CdHg2ZnTe4 (space group R3m), neutral Te vacancy (next to 4 Hg), 32-atom cell, from the pure elements | SevenNet-l3i5 (machine-learned potential) | formation energy: 1.1 eV
arsenic(III) telluride, neutral As antisite on the Te site (6-fold site) in a sheet, 35-atom cell, As-rich | hybrid DFT (HSE06) (remark: doubtful: it includes the strain energy of another functional's geometry) | formation energy: 0.8 eV
tetragonal BaCa₃Pd (space group I4mm), neutral Pd-site vacancy, 25-atom cell, from the pure elements | DFT (r2SCAN) | formation energy: 1.6 eV
tetragonal Mo₄Cr₅ (space group I4/mmm), neutral Cr-site vacancy (8-fold site), 27-atom cell, Mo-rich | SG4 (remark: doubtful: it includes the strain energy of another functional's geometry) | formation energy: 3.3 eV
HfPt6Ga (space group P4/mmm), neutral Ga-on-Pt antisite (next to 4 Hf and 8 Pt), 32-atom cell, from the pure elements | rMS-RPBEl (remark: doubtful: it includes the strain energy of another functional's geometry) | formation energy: 0.3 eV
ZnGa2SnN4 (space group Pmm2), neutral N vacancy (next to 2 Ga and 2 Zn), 32-atom cell, from the pure elements | DFT-PBEsol | formation energy: 2.2 eV
orthorhombic Pt₂Cu₃Zn₃ (space group Pmmm), neutral Cu-site vacancy (next to 2 Cu, 4 Pt and 6 Zn), 32-atom cell, from the pure elements | DFT (r2SCAN) | formation energy: 0.9 eV
Ga6NP3As2 (space group Pm), neutral P-on-As antisite (site 2 of 2), 24-atom cell, from the pure elements | DFT-PBEsol | formation energy: -0.3 eV
Mg2Tl (space group P31m), neutral H interstitial, 54-atom cell, Mg-rich | DFT (r2SCAN) | formation energy: 0.2 eV
monoclinic Sc₂AlNbO₇ (space group Cm), neutral Nb antisite on the Sc site, 33-atom cell, from the pure elements | DFT-PBEsol | formation energy: 4.6 eV
Ta3MoSi2 (space group Fmm2), neutral H interstitial, 36-atom cell, from the pure elements | PET-OMat-S (machine-learned potential) | formation energy: -0.3 eV
monoclinic La₂Ni (space group C2/m), neutral O interstitial, 30-atom cell, La-rich | hybrid DFT (HSE06) (remark: doubtful: it includes the strain energy of another functional's geometry) | formation energy: -3.4 eV